At the r2SCAN+rVV10 level, Co6Al5Ga3 (space group Pm) (Pm order with 42% unlike pairs) (remark: doubtful: it includes the strain energy of another functional's geometry) shows a formation energy from the elements of -0.3 eV atom⁻¹.
At the BLYP level, GaAl2Ru12 (space group #87) (remark: doubtful: it includes the strain energy of another functional's geometry) shows a formation energy from the elements of 0.0 eV atom⁻¹.
At the rVV10 level, Sn2CoZr4Hf2 (space group #38) (remark: doubtful: it includes the strain energy of another functional's geometry) shows a formation energy from the elements of -0.3 eV atom⁻¹.
At the HSE06 level, Sn2NiPdLa2 (space group #187) shows a formation energy from the elements of -0.8 eV atom⁻¹.
At the HSE06 level, Ni4PtPdMn4 (space group #83) (remark: doubtful: it relaxed to a cell whose proportions differ from the given one's by over 8%) shows a formation energy from the elements of -0.4 eV atom⁻¹.
According to LDA, Ru2As3N (space group #6) has a formation energy from the elements of -0.1 eV atom⁻¹.
At the HSE06 level, WTiNa2N4 (space group #82) shows a formation energy from the elements of -0.8 eV atom⁻¹.
According to PBEsol, Co4VSi5 (space group #156) has a formation energy from the elements of -0.4 eV atom⁻¹.
According to r2SCAN, Sn3InPd2Ca2 (space group #8) has a formation energy from the elements of -0.7 eV atom⁻¹.
At the PBEsol level, AlPtCoZr (space group #216) shows a formation energy from the elements of -0.7 eV atom⁻¹.
According to rMS-RPBEl, Y4Sb3Bi (space group #13) (remark: doubtful: it includes the strain energy of another functional's geometry) has a formation energy from the elements of -1.2 eV atom⁻¹.
At the PBEsol level, CoMn3Hf2 (space group #166) shows a formation energy from the elements of -0.3 eV atom⁻¹.
According to PBEsol, Sn3Al3Cu4 (space group #156) has a formation energy from the elements of -0.1 eV atom⁻¹.
At the HSE06 level, TiMo2Se3Te3 (space group #156) (remark: doubtful: it includes the strain energy of another functional's geometry) shows a formation energy from the elements of -0.5 eV atom⁻¹.
At the PBEsol level, Al3Cr4Hf (space group #123) shows a formation energy from the elements of 0.1 eV atom⁻¹.
At the MACE-MPA-0+D3(BJ) (machine-learned potential) level, Th2NAsO (space group #8) shows a formation energy from the elements of -2.4 eV atom⁻¹.
According to HSE06, SnAlV6 (space group #200) has a formation energy from the elements of -0.2 eV atom⁻¹.
According to PET-OMat-S (machine-learned potential), V5Te8 (space group #12) has a formation energy from the elements of -0.3 eV atom⁻¹.
At the PET-OMAD-S (machine-learned potential) level, HfTaAl (space group P63/mmc) shows a formation energy from the elements of -0.2 eV atom⁻¹.
According to OFR2, AlPtCoTi (space group #216) has a formation energy from the elements of -0.8 eV atom⁻¹.
According to r2SCAN-L, NiCoFe5Mn (space group #71) (remark: doubtful: it includes the strain energy of another functional's geometry) has a formation energy from the elements of 0.0 eV atom⁻¹.
At the r2SCAN-L level, InCuBr4 (space group #82) (remark: doubtful: it relaxed to a cell whose proportions differ from the given one's by over 8%) shows a formation energy from the elements of -0.9 eV atom⁻¹.
According to PET-OMat-S (machine-learned potential), Fe4CrV5 (space group #123) has a formation energy from the elements of -0.1 eV atom⁻¹.
At the PBEsol level, Cu2SnS2Te (space group Imm2) shows a formation energy from the elements of -0.3 eV atom⁻¹.
According to rev-vdW-DF2, Sb2STe2 (space group #12) has a formation energy from the elements of 0.0 eV atom⁻¹.
According to MACE-MPA-0 (machine-learned potential), PtNi3Mn (space group #107) (remark: not the ground state) has a formation energy from the elements of -0.1 eV atom⁻¹.
According to PBEsol, ordered Hf0.75Ti0.25Pd3 (space group #164) has a formation energy from the elements of -0.8 eV atom⁻¹.
At the MACE-MPA-0 (machine-learned potential) level, Zr2Sr3O7 (space group #139) shows a formation energy from the elements of -3.3 eV atom⁻¹.
At the HSE06 level, PdPt2La3Mg3 (space group #189) (remark: doubtful: it includes the strain energy of another functional's geometry) shows a formation energy from the elements of -0.9 eV atom⁻¹.
According to AM05, Ti2FeSi2 (space group #12) (remark: doubtful: it includes the strain energy of another functional's geometry) has a formation energy from the elements of -0.8 eV atom⁻¹.
According to r2SCAN, Mo2AgLuO8 (space group #164) has a formation energy from the elements of -2.3 eV atom⁻¹.
According to PBEsol, Ni5Si (space group #65) has a formation energy from the elements of -0.3 eV atom⁻¹.